compound	symmetry	functional	result
CsTaSiS5	P-1, triclinic	r²SCAN+rVV10 shifted to the HSE06 gap	zero-frequency electronic refractive index 2.57; high-frequency dielectric constant 6.62; RI at 589 nm 2.96; birefringence Δn at long wavelengths 0.613; birefringence (λ = 589 nm) 1.019; direct absorption edge (α = 1 μm⁻¹) 1.70 eV
WO3N2H4	P3221	r²SCAN+U+rVV10 shifted to the HSE06 gap	zero-frequency electronic refractive index 1.96; high-frequency dielectric constant 3.83; RI at 589 nm 2.00; birefringence Δn at long wavelengths 0.042; birefringence (λ = 589 nm) 0.048; Vd 30
CrNpSe4 (chromium neptunium selenide)	P2/m, monoclinic	r²SCAN+rVV10 shifted to the HSE06 gap	zero-frequency electronic refractive index 3.40; high-frequency dielectric constant 11.6; RI at 589 nm 3.63; birefringence Δn at long wavelengths 0.777; birefringence (λ = 589 nm) 0.956; direct absorption edge (α = 1 μm⁻¹) 1.21 eV
SrGeN2	C2/c, monoclinic	r²SCAN shifted to the HSE06 gap	zero-frequency electronic refractive index 2.21; high-frequency dielectric constant 4.89; RI at 589 nm 2.28; birefringence Δn at long wavelengths 0.028; birefringence (λ = 589 nm) 0.029; Vd 26
Nd2O2Te	I4/mmm, tetragonal	r²SCAN shifted to the HSE06 gap	zero-frequency electronic refractive index 2.49; high-frequency dielectric constant 6.18; RI at 589 nm 2.66; birefringence Δn at long wavelengths 0.198; birefringence (λ = 589 nm) 0.286; direct absorption edge (α = 1 μm⁻¹) 2.96 eV
Cs4Au2BiSb	Amm2	r²SCAN+rVV10 shifted to the HSE06 gap	zero-frequency electronic refractive index 2.72; high-frequency dielectric constant 7.40; RI at 589 nm 3.68; birefringence Δn at long wavelengths 0.520; birefringence (λ = 589 nm) 1.545; direct absorption edge (α = 1 μm⁻¹) 1.88 eV
Ba3CaGe2O6	P-3m1, trigonal	r²SCAN shifted to the HSE06 gap	zero-frequency electronic refractive index 2.03; high-frequency dielectric constant 4.12; RI at 589 nm 2.12; birefringence Δn at long wavelengths 0.040; birefringence (λ = 589 nm) 0.087; Vd 13
Na3Li3Ti2F12	P-1	r²SCAN+U shifted to the HSE06 gap	zero-frequency electronic refractive index 1.42; high-frequency dielectric constant 2.01; RI at 589 nm 1.43; Vd 75; direct absorption edge (α = 1 μm⁻¹) 8.05 eV; calculated onset energy in excess of the band gap Eg 4.70 eV
AcBiV2O8 (actinium bismuth vanadium oxide)	I-4m2, tetragonal	r²SCAN shifted to the HSE06 gap	zero-frequency electronic refractive index 2.11; high-frequency dielectric constant 4.44; RI at 589 nm 2.17; birefringence Δn at long wavelengths 0.199; birefringence (λ = 589 nm) 0.222; Vd 24
Ba2DyNpO6 (barium dysprosium neptunium oxide)	C2/m, monoclinic	r²SCAN shifted to the HSE06 gap	zero-frequency electronic refractive index 1.97; high-frequency dielectric constant 3.88; RI at 589 nm 2.01; birefringence Δn at long wavelengths 0.016; birefringence (λ = 589 nm) 0.018; Vd 38
YAgSnS3 (yttrium silver tin sulfide)	Pnma, orthorhombic	r²SCAN shifted to the HSE06 gap	zero-frequency electronic refractive index 2.80; high-frequency dielectric constant 7.86; RI at 589 nm 3.33; birefringence Δn at long wavelengths 0.201; birefringence (λ = 589 nm) 0.619; direct absorption edge (α = 1 μm⁻¹) 2.13 eV
SrPbSn2Br8 (strontium lead tin bromide)	P2/m, monoclinic	r²SCAN shifted to the HSE06 gap + spin-orbit coupling	zero-frequency electronic refractive index 2.16; high-frequency dielectric constant 4.68; RI at 589 nm 2.32; birefringence Δn at long wavelengths 0.038; birefringence (λ = 589 nm) 0.060; Vd 8.0